First-principles data

With HSE, we obtain for Pb₂Si₃C₃ (space group Pm) a lowest optical phonon at the zone centre (negative if imaginary) of 21.47 cm⁻¹. With r²SCAN, we obtain for LiSrZnF₆ (space group P312) (under biaxial strain of -0.75% in the (0001) plane) a lowest optical phonon at the zone centre (negative if imaginary) of 80.40 cm⁻¹. With PET-MAD-S 1.6 (machine-learned potential), we obtain for orthorhombic Ag₃Sn a lowest optical phonon at the zone centre (negative if imaginary) of 56.08 cm⁻¹. Calculations on MgCdGe2P4 (space group I-4) with GGA-PBEsol yield a lowest optical phonon at the zone centre (negative if imaginary) of 74.31 cm⁻¹, a mean electronic relative permittivity of 11.12 and a long-wavelength refractive index (mean over directions) of 3.335. With PET-OMat-S (machine-learned potential), we obtain for LaAuSb2 (space group P4/nmm) a lowest optical phonon at the zone centre (negative if imaginary) of 37.01 cm⁻¹. Calculations on HfZrCdAg (space group P4mm) with PET-MAD-S 1.6 (machine-learned potential) (remark: doubtful: it relaxed to a cell whose proportions differ from the given one's by over 8%) yield a lowest optical phonon at the zone centre (negative if imaginary) of 82.54 cm⁻¹. Calculations on lanthanum digermanide (space group I4₁/amd) (at the lattice parameters of LaSi₂) with PET-MAD-S 1.6 (machine-learned potential) yield a lowest optical phonon at the zone centre (negative if imaginary) of 26.27 cm⁻¹. With SevenNet-0 (machine-learned potential), we obtain for PbRuF₆ (space group R3̄) (at the lattice parameters of PbMnF₆) a lowest optical phonon at the zone centre (negative if imaginary) of 74.68 cm⁻¹. With rVV10, we obtain for zirconium monotelluride (space group P4/nmm) (under biaxial strain of +2.4% in the (001) plane) (remark: doubtful) a lowest optical phonon at the zone centre (negative if imaginary) of 47.61 cm⁻¹. Calculations on Sc2GeO5 (space group Cmc21) (on the lattice of Sc2SiO5) with rigid-ion Morse (force field) yield a lowest optical phonon at the zone centre (negative if imaginary) of 111.5 cm⁻¹. Calculations on Nb2VRh (space group P4/mmm) with HSE yield a lowest optical phonon at the zone centre (negative if imaginary) of 78.87 cm⁻¹. Calculations on Cs₃KAu₂P₂ (space group Pm) with PET-OMat-S+D3(BJ) (machine-learned potential) yield a lowest optical phonon at the zone centre (negative if imaginary) of 28.20 cm⁻¹. Calculations on SrIrAl4Si2 (space group P4/mmm) with GGA-PBEsol yield a lowest optical phonon at the zone centre (negative if imaginary) of 90.77 cm⁻¹, a resistivity from phonons at 300 K (in the basal plane) of 24.77 μΩ cm, a resistivity from phonons at 300 K (along c) of 36.24 μΩ cm, an electron-phonon coupling constant λ of 0.300 and an electrons' mean free path at 300 K of 11.48 nm. With GGA-PBEsol, we obtain for Mg3Cd2ZnTe6 (space group P-4m2) a lowest optical phonon at the zone centre (negative if imaginary) of 26.77 cm⁻¹, a mean electronic relative permittivity of 7.043, a mean lattice thermal conductivity at 300 K of 4.186 W/(m K), a lattice thermal conductivity across the c axis at 300 K of 4.714 W/(m K), a lattice thermal conductivity along the c axis at 300 K of 3.130 W/(m K) and a mean lattice thermal conductivity at 300 K with a single isotope of each element of 4.270 W/(m K). Calculations on In3GaAs2P2 (space group Pmm2) with r²SCAN yield a lowest optical phonon at the zone centre (negative if imaginary) of 56.14 cm⁻¹, a mean lattice thermal conductivity at 300 K of 23.37 W/(m K) and a mean lattice thermal conductivity at 300 K with a single isotope of each element of 23.46 W/(m K). With r²SCAN, we obtain for RuSn2 (space group I4/mcm) (+2% biaxial strain in the (110) plane, other dimensions held) a lowest optical phonon at the zone centre (negative if imaginary) of 69.26 cm⁻¹.